DFT results

theta-alumina, V_Al, charge -2, spin 1/2, on the Al site with 4 O at a mean 1.77 Å, about Cs symmetry, nucleus: Al with 6 O at 1.80 to 2.09 Å, part of the defect, 6.34 Å from the atom with the most spin
functional: PBEsol on HSE06 geometries
aluminum-27 nuclear quadrupole coupling eQV_zz/h: -11.6 MHz
integrated spin magnetization in the atom's Voronoi volume: 0.000 electrons

wurtzite aluminum nitride, Si_N, charge +1, spin 1, about Cs symmetry, nucleus: Al with 3 N at 1.84 to 1.87 Å and 1 Si at 2.31 Å, 2.31 Å from the atom with the most spin, mean of 2 alike
functional: PBEsol on HSE06 geometries
aluminum-27 nuclear quadrupole coupling eQV_zz/h: 8.29 MHz
integrated spin magnetization in the atom's Voronoi volume: 0.117 electrons